Calculated properties

1. Si (space group Fd-3m), B on Si's site at the coherent twin boundary on (111), charge -1: HSE06 on r2SCAN geometries (VASP) (remark: not checked against measurements) ΔE_seg (site adjacent to the fault plane, nearest position, negative = segregation favored) 0.044 eV, E_seg at the most stable site near the fault, negative for binding -0.003 eV
2. unimolecular decomposition WSF3⁻ → S + WF3⁻ in vacuum: ωB97M-V//ωB97X-D3(BJ) (remark: not checked against measurements) reaction energy for dissociation at 0 K 5.95 eV
3. OH-terminated amorphous Al2O3 (7.2 OH nm⁻²), surface O atom (bonded to 2 Al; accepting an H bond from O; 2.5 Å below the surface's top heavy atom): r2SCAN on r2SCAN+rVV10 geometries (remark: one small patch, and a learned potential made the glass; the surface is metastable, as it has a lower form) ground-state Bader charge of O -1.59 e, Bader charge of O with the core hole (hole charge included) -0.88 e
4. Mo(CO)5* → Mo(CO)4* + CO* on Si-terminated Mo3Si(110): r2SCAN+rVV10//rev-vdW-DF2 (remark: this method puts whole depositions too far uphill; a bond is so stretched that an adsorbate may be little more than its pieces) reaction energy at infinite separation of the adsorbed species -0.93 eV
5. V (space group Im-3m), coherent twin boundary on (112), after sliding sideways from the ideal structure, under 3% compressive strain along the plane's normal, counting the work against that constant stress: RPBE on r2SCAN geometries (remark: not checked against measurements) planar fault energy 229 mJ/m²
6. Si-terminated bare CoSi2(111) surface (outermost trilayer Si-Co-Si), Hf atom (bonded to 3 N and 5 C) of intact adsorbed HfCp(NMe2)3, coverage 0.91 per nm²: PBEsol ΔSCF on r2SCAN+rVV10 geometries (remark: not checked against measurements; less sure for a transition metal in a compound) core-level Hf 4f7/2 binding-energy shift (relative to Hf bonded to 3 N and 5 C in gaseous HfCp(NMe2)3, after adding the adsorbate-free surface's work function) 1.36 eV
7. Pd(100) slab with a single Ag-for-Pd substitution at 3.9 Å depth: rev-vdW-DF2 z(Ag) − z(top atoms of clean surface) -3.87 Å, Ag displacement from the ideal lattice site 0.01 Å, distance from the silver atom to its nearest palladium neighbor 2.78 Å, AIM atomic charge q_Ag 0.12 e, max. host atom displacement 0.05 Å
8. the gas-phase reaction BMe2(NiPr2) → BHMe2 + iPrN=CMe2: r2SCAN-D4//PBE0-D3(BJ) (remark: not checked against measurements) ΔH_rxn at 298 K 182.2 kJ mol⁻¹
9. baddeleyite (zirconia), tantalum substituting for zirconium (TaZr), in its lowest form at each charge: HSE06 (remark: not checked against measurements) Ω_rel for q = +1 with EF at the valence-band maximum -3.9 Å3, ΔV_rel (q = +1, EF = EC) -4.4 Å3, change in formation energy per unit tensile biaxial strain in the (001) plane for charge state +1 with the Fermi level at the valence band maximum 113 meV/%, strain sensitivity of the charged-state formation energy at the VBM, q = +1, uniaxial tensile stress along [100], signed per unit tensile strain 57 meV/%
10. bare Ru(0001), C atom (bonded to 3 H and C) of intact adsorbed butanal, coverage 0.99 per nm²: r2SCAN on r2SCAN+rVV10 geometries (remark: the hole is probably overscreened in this small cell; a charge-transfer final state, so the main line may lie higher) Bader charge of C with the core hole (hole charge included) -1.12 e, increase in the adsorbate's Bader electron population with the core hole (an overestimate of the charge transfer) 0.42
11. quartz (silica) (space group P3_221, trigonal), defect pair of a silicon vacancy defect and fluorine substituting for oxygen (VSi–FO), charge -3: r²SCAN atoms-in-molecules (AIM) charge of one silicon atom 4.5 Å from the defect's center 3.24 e, atoms-in-molecules (AIM) charge of one oxygen atom 4.6 Å from the defect's center -1.61 e, atoms-in-molecules (AIM) charge of one oxygen atom 4.8 Å from the defect's center -1.61 e, atoms-in-molecules (AIM) charge of one silicon atom 5.7 Å from the defect's center 3.18 e, atoms-in-molecules (AIM) charge of one oxygen atom 6.0 Å from the defect's center -1.60 e
12. interstitial H at the metastable form of the coincidence interface of tetragonal MoSi2(110) with O-terminated α-quartz SiO2(0001), one solute atom per 1.59 nm², matched at 9:7 surface cells, rotated by 19°, SiO2 strained by 4.4% and 4%: PBEsol (remark: the same calculation in r2SCAN missed its lab check; an idealized interface, with no sites tried inside the SiO2; the partner has distorted; the clean interface may be only metastable; the fracture surfaces are metastable; the conductor would break within itself first; the bare oxygen-rich face may have a lower form) free-surface minus interface segregation energy per solute atom (Rice-Wang, negative = embrittling), with the solute on the MoSi2 fracture surface -0.08 eV
13. dissociation of adsorbed MoO2Br into adsorbed MoO2 and Br on Mo(111): RPBE//rev-vdW-DF2 activation energy from the adsorbed reactant 0.16 eV
14. the gas-phase reaction WMeF5 → WF5 + Me: a collision-limit estimate on ωB97M(2)//PBE0-D3(BJ) (remark: not checked against measurements) upper-bound log10 k(p→∞) at 200 °C, with k in s⁻¹ -3.8, upper-bound log10 k(p→∞) at 300 °C, with k in s⁻¹ 0.0, upper-bound log10 k(p→∞) at 400 °C, with k in s⁻¹ 2.7
15. near-interface O vacancy with incorporated NH in model 2 of the a-SiO2/a-InGaZnO4 stack, 6.6 Å into the amorphous InGaZnO4 from interface 1: HSE06 (remark: one site in one model; a nearby site is lower; a lower state of another sort isn't counted; a lower structure may be missing; the passivant doesn't stay bonded at the defect; not checked against measurements) energy of the passivating reaction with atom exchange against N2 and H2 molecules (negative when exothermic), Fermi level mid-gap in amorphous InGaZnO4 -0.34 eV, ΔE_rxn for passivation from NH3 releasing H2 (exothermic negative), at mid-gap EF of amorphous InGaZnO4 0.78 eV
16. gas-phase dissociative electron attachment e⁻ + TeMe(NHMe) → Te(NHMe)⁻ + CH3: B2GP-PLYP-D3(BJ)//ωB97X-D3(BJ) (remark: not checked against measurements) 0 K thermochemical limit for the reaction 0.55 eV
17. low-density non-crystalline InGaZnO4 (mass density 4.75 g/cm³), O atom (bonded to 2 In and 1 Ga; 3.94 Å from the defect) at an O vacancy holding one H (charge +1; as H on metal; the missing O was bonded to 3 In; nearest metals In at 2.2 Å, In at 2.2 Å, In at 3.0 Å, Zn at 3.2 Å and In at 3.7 Å): r²SCAN (remark: not checked against measurements; a learned potential made the glass; without the cell's charged background, about 0.2 eV higher per unit of positive charge; with the core hole its sign may differ) O 1s binding energy shift without final-state effects, relative to the O average in the defect-free film -0.05 eV, initial-state contribution to the O 1s binding energy shift, referenced to the same atom with no defect present 0.05 eV
18. vapor-phase conversion of RhCl(CO)2 and Al(CH3)3 into Rh(CH3)(CO)2 and Al(CH3)2Cl by exchange of ligands: collision theory for hard spheres 5 Å across (remark: not checked against measurements; no saddle was found, and the real rate may be far lower; the pair may be trapped as a complex) common logarithm of an upper bound on the second-order rate coefficient in cm³ molecule⁻¹ s⁻¹ at 100 °C in the infinite-pressure limit -9.5, common logarithm of an upper bound on the second-order rate coefficient in cm³ molecule⁻¹ s⁻¹ at 200 °C in the infinite-pressure limit -9.5, common logarithm of an upper bound on the second-order rate coefficient in cm³ molecule⁻¹ s⁻¹ at 300 °C in the infinite-pressure limit -9.4, common logarithm of an upper bound on the second-order rate coefficient in cm³ molecule⁻¹ s⁻¹ at 400 °C in the infinite-pressure limit -9.4
19. rutile tin dioxide, tin vacancy defect (VSn), charge -4, atom: O with 2 Sn at 1.92 to 1.95 Å, 2.2 Å from the defect: PBEsol ΔSCF on r2SCAN geometries (remark: such values missed their lab check) EB(O 1s) − EB(O 1s, perfect crystal) -2.77 eV
20. N at the symmetric Σ11 (113)[1-10] tilt GB in face-centered cubic Cu, interstitial, 1.18 solute atoms per nm²: LAK + Landauer transport (remark: the same calculation in r2SCAN missed its lab check on pure metals' clean boundaries; may not be converged) RA_doped − RA_clean 0.155 fΩ m², ASR (area-specific resistance) 0.222 fΩ m², mean electron reflectance 20.0 %, specific Landauer conductance (per unit area) 0.9042 ×10¹⁵ S/m²
21. NCO⁻ + Zn(NCO) fragmentation channel in DEA to gaseous Zn(NCO)2: CCSD(T)//ωB97X-D3(BJ) (remark: not checked against measurements) 0 K thermochemical limit for the reaction 1.01 eV
22. bare RuAl(110), surface Ru atom (bonded to 6 Al and 4 Ru, and to N of the adsorbate; 0.3 Å above the adsorbate-free surface's top heavy atom) beside intact adsorbed NO, coverage 1.00 per nm²: r2SCAN ΔSCF on r2SCAN+rVV10 geometries (remark: its lab check passed, but had no case like this; at best metastable, as a reacted form is lower) XPS chemical shift of Ru 3d5/2 from the substrate component 1.27 eV, Ru 3d5/2 initial-state shift vs. the substrate line 1.11 eV, screening component of the substrate-referenced ruthenium 3d5/2 binding-energy shift 0.16 eV
23. gas-phase dissociative electron attachment e⁻ + tBuF → CH3CF(CH2)CH3⁻ (as loosely held pieces) + H, parent molecule: tert-butyl fluoride: r2SCAN-D4//ωB97X-D3(BJ) (remark: not checked against measurements) 0 K thermochemical limit for the reaction 2.49 eV
24. rocksalt Al0.67Sc0.33N co-doped with 4.17% Ca on the cation sublattice and 4.17% O on the anion sublattice, stress-free, one quasi-random Al30Sc16Ca2N46O2 cell: r2SCAN+rVV10 effective coordination of Al atoms 5.7, average bond distance of Al to its bonded neighbors 2.071 Å, effective coordination of Sc atoms 5.9, average bond distance of Sc to its bonded neighbors 2.170 Å, effective coordination of Ca atoms 5.9, average bond distance of Ca to its bonded neighbors 2.244 Å